Calculated properties

beta-LiAl, under biaxial strain of +2% in the (001) plane, other dimensions fixed by PBE → theoretical band gap Eg 0.00 eV; vs lab value: unstrained LiAl (NaTl type, Fd-3m): band gap 0 eV (metallic, no gap)